| formula | space group | case | method | remark | N↑ − N↓ in the atom's Voronoi cell [electrons] |
|---|---|---|---|---|---|
| diamond cubic Si | Fd-3m | Ti on Si's site, charge -1, spin 1/2, about D2d symmetry, nucleus: Si with 4 Si at 2.35 to 2.36 Å, 5.95 Å from the atom with the most spin, mean of 4 alike | r2SCAN on HSE06 geometries | sensitive to the k-mesh | 0.000 |